| formula | space group | case | theory | remark | net spin moment of the cell [μB] | largest spin moment on one atom [μB] |
|---|---|---|---|---|---|---|
| Li$_2$O | Fm$\bar{3}$m, #225 | chromium at the lithium position ($\mathrm{Cr_{Li}}$), sublattice concentration 1/32 | DFT-r2SCAN | - | 5 | 3.462 |
| Mg2CdZnO4 | P4/mmm | neutral Mg vacancy (site 2 of 2), 32-atom cell | DFT-HSE06 | doubtful | 0.500 | 0.076 |